First-principles data

Task: estimate the r2SCAN result for the (0001) facet of Al4Rh3 (R-3m) (film thickness 13.4 Å).
Answer: work function φ 4.50 eV

Task: estimate the PBEsol result for neutral boron in an interstitial position (B_{i}) in NbZr3HfN5 (R3m) (vs. pure elements, 30 atoms/cell).
Answer: formation energy E_f 3.99 eV

Task: estimate the HSE06 result for the (001) facet of AlSr2O4 (I4/mmm) (film thickness 18.7 Å) (remark: doubtful: it includes the strain energy of another functional's geometry).
Answer: γ_surf 0.57 J m⁻²

Task: estimate the PET-OMat-S (machine-learned potential) result for Mn2PbCl6 (P-31m).
Answer: cell volume per atom 26.3 Å³ per atom

Q: What does r2SCAN give for the (110) facet of NiCo2Fe2 (I4mm) (film thickness 6.9 Å)?
A: The mean nearest-neighbour distance is 2.430 angstrom, the geometric slab thickness excluding atomic radii is 5.262 angstrom and the minimum distance between any two atoms is 2.390 angstrom.

Q: What does HSE06+D3(BJ) give for scandium incorporated on the titanium sublattice (Sc_{Ti}) in Sn3TiS2Se6 (P3m1) (1 out of 4) (remark: doubtful)?
A: The net spin magnetic moment per cell is 0.000 μB and the largest on-site spin moment is 0.000 μB.

Task: estimate the HSE06 result for a neutral missing arsenic atom (v_{As}) (site 2 of 2) in ordered In0.75Al0.25P0.75As0.25 (Cm) (supercell size: 32 atoms).
Answer: calculated maximum bandgap in the neighbourhood of the Fermi energy 0.817 eV and calculated gap between the highest occupied and lowest unoccupied levels 0.000 eV

Task: estimate the TPSS result for TaCaSr2O6 (C2/m).
Answer: calculated energy gap 0.00 eV